First-principles data

compound & symmetry & functional & result \\
\hline
AlZnYCa & F-43m, cubic & r2SCAN & mean Bader charge (Ca) 1.29 e; mean Bader charge (Y) 1.41 e; mean Bader charge (Zn) -1.10 e; mean Bader charge (Al) -1.60 e \\
Ir3Ga2S2 & R-3m & r2SCAN & mean Bader charge (Ir) -0.24 e; mean Bader charge (Ga) 0.87 e; mean Bader charge (S) -0.50 e \\
MgAg2Ga8 & C2/m & r2SCAN & mean Bader charge (Mg) 1.57 e; mean Bader charge (Ag) -0.54 e; mean Bader charge (Ga) -0.06 e \\
C19H11Cl2CuN3OS2 & P-1, triclinic & r2SCAN+rVV10 & mean Bader charge (Cl) -0.70 e \\